First-principles data

We ran r2SCAN+rVV10 on triclinic RbBe₃H₇ (space group P1) and found that its Debye mean of the sound speeds is 3.30 km/s, its highest sound speed in any direction is 6.14 km/s, its lowest sound speed in any direction is 1.81 km/s, its acoustic impedance of a polycrystal is 8.8 MRayl and its least lattice thermal conductivity at 300 K by Cahill's model is 1.13 W/(m K).

We ran r2SCAN+rVV10 on RbAg3Se2 (space group C2/m) and found that its Debye mean of the sound speeds is 1.66 km/s, its highest sound speed in any direction is 3.36 km/s, its lowest sound speed in any direction is 1.02 km/s, its acoustic impedance of a polycrystal is 19.1 MRayl and its least lattice thermal conductivity at 300 K by Cahill's model is 0.38 W/(m K).

When cubic CsICl₂ (space group Pa3̄) is calculated with r2SCAN+rVV10, the Debye mean of the sound speeds is 0.90 km/s, the highest sound speed in any direction is 2.22 km/s, the lowest sound speed in any direction is 0.47 km/s, the acoustic impedance of a polycrystal is 7.2 MRayl and the least lattice thermal conductivity at 300 K by Cahill's model is 0.18 W/(m K).

When rhombohedral BiMg₂AlO₆ (space group R3) is calculated with r2SCAN meta-GGA, the Debye mean of the sound speeds is 4.51 km/s, the highest sound speed in any direction is 7.44 km/s, the lowest sound speed in any direction is 3.71 km/s, the acoustic impedance of a polycrystal is 42.6 MRayl and the least lattice thermal conductivity at 300 K by Cahill's model is 1.38 W/(m K).

When tetragonal LiFeO₂ (space group P4/mmm) is calculated with r2SCAN+U, the Debye mean of the sound speeds is 5.63 km/s, the highest sound speed in any direction is 10.79 km/s, the lowest sound speed in any direction is 4.12 km/s, the acoustic impedance of a polycrystal is 39.8 MRayl and the least lattice thermal conductivity at 300 K by Cahill's model is 1.70 W/(m K).

We ran r2SCAN meta-GGA on tetragonal Ni₃Be (space group P4/mmm) (remark: metallic, and in good metals electrons carry most of the heat) and found that its Debye mean of the sound speeds is 4.08 km/s, its highest sound speed in any direction is 7.08 km/s, its lowest sound speed in any direction is 2.83 km/s, its acoustic impedance of a polycrystal is 53.2 MRayl and its least lattice thermal conductivity at 300 K by Cahill's model is 1.38 W/(m K).

We ran DFT (PBE) on tetragonal LuIrIn₅ (space group P4/mmm) (remark: metallic, and in good metals electrons carry most of the heat) and found that its Debye mean of the sound speeds is 1.94 km/s, its highest sound speed in any direction is 3.60 km/s, its lowest sound speed in any direction is 1.61 km/s, its acoustic impedance of a polycrystal is 32.8 MRayl and its least lattice thermal conductivity at 300 K by Cahill's model is 0.45 W/(m K).

We ran r2SCAN meta-GGA on Na2SrCuF7 (space group Cmmm) and found that its Debye mean of the sound speeds is 3.21 km/s, its highest sound speed in any direction is 6.34 km/s, its lowest sound speed in any direction is 2.64 km/s, its acoustic impedance of a polycrystal is 19.3 MRayl and its least lattice thermal conductivity at 300 K by Cahill's model is 0.96 W/(m K).

We ran DFT (PBE) on hexagonal GdAl₂ (space group P6₃/mmc) (remark: metallic, and in good metals electrons carry most of the heat) and found that its Debye mean of the sound speeds is 3.48 km/s, its highest sound speed in any direction is 5.26 km/s, its lowest sound speed in any direction is 2.94 km/s, its acoustic impedance of a polycrystal is 29.1 MRayl and its least lattice thermal conductivity at 300 K by Cahill's model is 0.77 W/(m K).

We ran DFT (PBEsol) on LuCrB4 (space group Cmmm) (remark: metallic, and in good metals electrons carry most of the heat) and found that its Debye mean of the sound speeds is 5.68 km/s, its highest sound speed in any direction is 8.35 km/s, its lowest sound speed in any direction is 4.85 km/s, its acoustic impedance of a polycrystal is 65.4 MRayl and its least lattice thermal conductivity at 300 K by Cahill's model is 1.65 W/(m K).

When trigonal Sr₃MgNb₂O₉ (space group P3̄m1) is calculated with r2SCAN meta-GGA, the Debye mean of the sound speeds is 4.57 km/s, the highest sound speed in any direction is 7.23 km/s, the lowest sound speed in any direction is 4.02 km/s, the acoustic impedance of a polycrystal is 37.9 MRayl and the least lattice thermal conductivity at 300 K by Cahill's model is 1.25 W/(m K).

We ran DFT (PBE) on rhombohedral NaZn₄Sb₃ (space group R3̄m) (remark: metallic, and in good metals electrons carry most of the heat) and found that its Debye mean of the sound speeds is 1.72 km/s, its highest sound speed in any direction is 3.61 km/s, its lowest sound speed in any direction is 1.15 km/s, its acoustic impedance of a polycrystal is 16.1 MRayl and its least lattice thermal conductivity at 300 K by Cahill's model is 0.39 W/(m K).